r2SCAN molecular dynamics run on initially clean asymmetric-dimer Ge(100)-p(2×2) with HBr added to a coverage of 4.7 × 10¹⁴ cm⁻², recoil ejection of Br from the surface, kick along the outward normal to the Br atom, which has 1 Br-Ge bond to the surface and is outermost, 1.28 nm² cell at 0 K, one trajectory after a recoil of 3.991 eV finished: spin moment inside the atomic spheres of the bromine at 18.39 fs = 0.00 μ_B, spin moment inside the atomic spheres of the bromine at 38.19 fs = 0.00 μ_B, spin moment inside the atomic spheres of the bromine at 60.19 fs = 0.00 μ_B, spin moment inside the atomic spheres of the bromine at 90.99 fs = 0.33 μ_B, spin moment inside the atomic spheres of the bromine at 132.79 fs = 0.43 μ_B